Q: What does r²SCAN+rVV10 shifted to the HSE06 gap give for BaEuSiS4 in P21/m?
A: The calculated absorption onset relative to the band gap is 0.06 eV, the direct absorption onset at α = 10 μm⁻¹ is 5.85 eV, the absorption coefficient at 589 nm from direct transitions is 0.00 per μm and the theoretical maximum power conversion efficiency of a 0.5 μm thick solar cell from direct absorption is 15.2 %.

Q: What does r2SCAN meta-GGA give for Rh3Bi in Pm-3m?
A: The average Bader volume of Rh is 15.7 Å3 and the average Bader volume of Bi is 16.8 Å3.

Q: What does r²SCAN+U give for RbLiUCl5 in C2/c?
A: The zz component of the Rb electric-field-gradient tensor in its principal axis system is 4.77 ×10²¹ V/m², the quadrupole asymmetry parameter for rubidium is 0.06, the absolute value of eQV_zz/h at the rubidium nucleus is 15.4 MHz, the highest ν_NQR(Rb) is 7.70 MHz, the zz component of the Li electric-field-gradient tensor in its principal axis system is 0.027 ×10²¹ V/m² and the quadrupole asymmetry parameter for lithium is 0.66.

Task: estimate the r2SCAN meta-GGA result for Ca3Au4Ga4 in Immm.
Answer: interband imaginary permittivity ε″ at 0.5 eV 90, interband imaginary permittivity ε″ at 0.75 eV 55, interband imaginary permittivity ε″ at 1 eV 41, interband imaginary permittivity ε″ at 1.25 eV 25, interband imaginary permittivity ε″ at 1.5 eV 16 and interband imaginary permittivity ε″ at 2 eV 8.6

Task: estimate the r2SCAN meta-GGA result for Ta4Nb2Sn3C3 in C2/c.
Answer: heat of formation -0.42 eV/atom

Q: What does r2SCAN meta-GGA give for BaCaAl4O8 in P-31m?
A: The heat of formation is -3.33 eV/atom.

Q: What does r2SCAN meta-GGA give for ZrNiPtAl in F-43m?
A: The ω_p is 4.65 eV, the square root of the mean-square Fermi velocity is 4.42 ×10⁵ m/s and the ρλ is 10.3 ×10⁻¹⁶ Ω m².

Task: estimate the r²SCAN shifted to the HSE06 gap result for PtSe in P42/m.
Answer: long-wavelength limit of the optical refractive index n_∞ 3.85, ε_∞ 14.8, refractive index n (λ = 589 nm) 4.95, Δn (long-wavelength limit) 0.110, birefringence value (Δn) at λ = 589 nm 0.465 and direct absorption onset at α = 1 μm⁻¹ 1.53 eV

Q: What does r²SCAN+rVV10 give for Rb3Pm2TmTe6 in C2/m (remark: 4f levels left out)?
A: The energy above the ground-state hull is 2 meV per atom and the volumetric mass density is 5.46 g/cc.

Q: What does r²SCAN+rVV10 give for TlIn2PaBr8 in P2/m?
A: The closest Pa–Br contact distance is 2.69 Å, the closest In–Br contact distance is 2.93 Å and the closest Tl–Br contact distance is 3.23 Å.

Task: estimate the r2SCAN meta-GGA result for Zr4IrCu in P4/mmm.
Answer: average Bader volume of Zr 17.7 Å3, average Bader volume of Ir 24.7 Å3 and average Bader volume of Cu 20.1 Å3

Task: estimate the r2SCAN meta-GGA result for FeZn2Ga in I4/mmm.
Answer: closest Fe–Ga contact distance 2.55 Å and nearest-neighbour Zn–Zn distance 2.55 Å